Computed values

vdW-DF2 gives neutral W_Nb in NbW2 intermetallic (I4/mmm) (W-rich case, periodic cell with 27 atoms) (remark: doubtful: it includes the strain energy of another functional's geometry) a ΔEf of -0.14 eV. PBEsol predicts that neutral Ge_Sn (site 1 of 2) in SnSi2Ge3 (P3m1) (48-atom cell, chemical potentials of the pure elements) has a ΔEf of -0.27 eV. LDA predicts that neutral Tl_i in PtTl2 intermetallic (I4/mcm) (Tl-rich case, periodic cell with 24 atoms) (remark: doubtful: it includes the strain energy of another functional's geometry) has a ΔEf of 1.31 eV. PBE predicts that neutral V_Cs in cesium platinum chloride (Cs2PtCl6) (Fm-3m) (36-atom cell, chemical potentials of the pure elements) has a ΔEf of 5.38 eV. PBE predicts that neutral Y_i in yttrium bismuth oxide (Y2BiO2) (I4/mmm) (25-atom cell, chemical potentials of the pure elements) has a ΔEf of 3.47 eV. LDA predicts that neutral O_i in calcium zirconium oxide (CaZrO3) (P3m1) (+2% biaxial epitaxial strain on (0001) (ordered-phase indexing), 30-atom simulation cell, elemental phases as reference) has a ΔEf of -0.22 eV. r2SCAN+D3(BJ)-ATM predicts that a neutral Sc interstitial in ScAgGe (P31m) (27-atom cell, from the pure elements) (remark: doubtful: it includes the strain energy of another functional's geometry) has a ΔEf of 2.92 eV. As measured, C (graphite, P63/mmc) has a vacancy formation energy of 7 eV (for C). rev-vdW-DF2 gives neutral V_C in C (Fmmm) (24-atom cell, chemical potentials of the pure elements) a ΔEf of 7.85 eV. PBEsol predicts that neutral V_Ti in FeB-type TiSi (Ti-rich case, periodic cell with 32 atoms) has a ΔEf of 3.47 eV. PBEsol gives neutral V_Cd in a sheet of cadmium mercury chloride (Cd2HgCl6) (27-atom cell, chemical potentials of the pure elements) (remark: doubtful: it includes the strain energy of another functional's geometry) a ΔEf of 5.18 eV. PBE gives neutral V_Sc (site 2 of 3) in scandium indium aluminum nitride (Sc3In2AlN6) (P4mm) (48-atom cell, chemical potentials of the pure elements) a ΔEf of 7.85 eV. PBE gives neutral V_Na (next to 1 As, 4 Na, 4 P and 4 Re) in ordered NaReAs0.5P0.5 (P4mm) (+3% biaxial (001) strain, 24-atom supercell, elemental reference states) a ΔEf of 0.94 eV. PET-OMat-S (machine-learned potential) predicts that neutral Ga_In in ordered In0.5Ga0.5AlO3 (R3) (40-atom cell, chemical potentials of the pure elements) has a ΔEf of -0.73 eV. PBEsol predicts that neutral V_S in wurtzite CdS (P63mc) (Cd-rich case, periodic cell with 36 atoms) has a ΔEf of 1.43 eV. PW91 gives a neutral Li interstitial in Cu2InGaO4 (P-3m1) (32-atom cell, from the pure elements) (remark: doubtful: it includes the strain energy of another functional's geometry) a ΔEf of -0.35 eV. r2SCAN+rVV10 gives neutral N_i in LiMg2Ga intermetallic (Fm-3m) (32-atom cell, chemical potentials of the pure elements) (remark: doubtful: it includes the strain energy of another functional's geometry) a ΔEf of -0.95 eV. MACE-MPA-0 (machine-learned potential) gives neutral Na_Li in ordered Na0.5Li0.5NbO3 (R3) (40-atom cell, chemical potentials of the pure elements) a ΔEf of 0.22 eV. PBEsol predicts that a neutral Si-on-Ti antisite (site 2 of 3) in NbTi3Si4 (Pmmm) (32-atom cell, from the pure elements) has a ΔEf of 1.23 eV. PBE+D3 gives neutral Na_i in sodium silver chloride (Na3Ag2Cl5) (Immm) (30-atom cell, chemical potentials of the pure elements) (remark: doubtful: it includes the strain energy of another functional's geometry) a ΔEf of 0.30 eV. revPBE gives neutral Li_i in ordered Ge0.8125Si0.1875 (Cm) (Ge-rich case, periodic cell with 32 atoms) (remark: doubtful: it includes the strain energy of another functional's geometry) a ΔEf of 0.35 eV. PBEsol gives neutral H_i in nickel sulfide (NiS) (P42/mmc) (S-rich case, periodic cell with 32 atoms) (remark: doubtful: it includes the strain energy of another functional's geometry) a ΔEf of -0.61 eV. rSCAN gives neutral V_Sb (5-fold site) in Sb2AsS2 (C2/m) (30-atom cell, chemical potentials of the pure elements) (remark: doubtful: it includes the strain energy of another functional's geometry) a ΔEf of 2.24 eV. r2SCAN+rVV10 predicts that neutral V_Fe in Zr2Fe intermetallic (I4/mcm) (Fe-rich case, periodic cell with 24 atoms) (remark: doubtful: it includes the strain energy of another functional's geometry) has a ΔEf of 1.15 eV. PBE+D3(BJ) gives neutral V_Te (next to 3 Sb) in BiSbTe3 (R3m) (35-atom cell, chemical potentials of the pure elements) (remark: doubtful) a ΔEf of 1.60 eV. vdW-DF-cx gives neutral V_Sb (site 3 of 3) in GeBiSb3Te7 (P3m1) (36-atom cell, chemical potentials of the pure elements) (remark: doubtful: it includes the strain energy of another functional's geometry) a ΔEf of 1.68 eV. r2SCAN predicts that neutral V_S in ordered Mg0.5Cd0.5S (R-3m) (28-atom cell, chemical potentials of the pure elements) has a ΔEf of 2.95 eV. r2SCAN predicts that a neutral Cd-on-Hg antisite in Cd2HgSeTe2 (P3m1) (24-atom cell, from the pure elements) (remark: doubtful: it includes the strain energy of another functional's geometry) has a ΔEf of -0.76 eV. PBEsol gives neutral V_Ce in cerium nickel arsenide (CeNiAs) (P63/mmc) (24-atom cell, chemical potentials of the pure elements) a ΔEf of 3.63 eV. LDA predicts that neutral V_Ge (next to 3 Ge and 1 Si) in Ge5Si (Cm) (Si-rich case, periodic cell with 30 atoms) has a ΔEf of 2.94 eV. PBEsol predicts that neutral V_Si (site 6 of 6) in GeC3Si6 (Cm) (30-atom cell, chemical potentials of the pure elements) has a ΔEf of 1.30 eV. PBE gives neutral V_Y (site 1 of 2) in ordered YSc1.5In0.5N3 (Pm) (36-atom cell, chemical potentials of the pure elements) a ΔEf of 8.42 eV. Measurements on Ti (P63/mmc) find a vacancy formation energy of 1.27 eV. LDA gives a neutral Ti vacancy in α-Ti (P63/mmc) (36-atom cell, from the pure elements) (remark: doubtful: it includes the strain energy of another functional's geometry) a ΔEf of 2.43 eV.